harmonic transition-state theory on rev-vdW-DF2 predicts that the dissociation of adsorbed CH2CHC(O)CHCHCCH into adsorbed CHCHC(O)CHCHCCH and H on Mo(110) (remark: this method missed its lab check on barriers) has a log10 of the forward rate constant in s⁻¹ (200 °C) of 7.9, a log10 of the forward rate constant in s⁻¹ (300 °C) of 8.7, a log10 of the forward rate constant in s⁻¹ (400 °C) of 9.3, a log10 of the backward rate constant in s⁻¹ (300 °C, per site at unit coverages) of 2.6 and a log10 of the reaction probability per collision from the gas (300 °C) of 0.0.
rev-vdW-DF2 gives CH3N(CH2)CH3(ads) on RhAl(110) with Al/Rh termination a shortest bond from adsorbate C to surface Rh of 2.17 Å, a shortest bond from adsorbate N to surface Al of 2.07 Å and a longest C-N bond length within the adsorbate of 1.51 Å.
r2SCAN+rVV10 predicts that wurtzite AlN with Ca on 12.5% of the cation sites and Ge on 12.5% of the cation sites (stress-free, one quasi-random Al36Ca6Ge6N48 cell) has an effective coordination number of Al of 3.9, a mean bond length of Al of 1.896 Å, an effective coordination number of Ge of 3.9, a mean bond length of Ge of 1.884 Å, an effective coordination number of Ca of 4.0 and a mean bond length of Ca of 2.242 Å.
B2GP-PLYP-D3(BJ)//ωB97X-D3(BJ) predicts that the gas-phase dissociative ionization e⁻ + TiPhCl3 → TiPhCl2⁺ (rearranged) + Cl + 2 e⁻ (remark: not checked against measurements) has a thermochemical threshold energy at 0 K of 11.67 eV.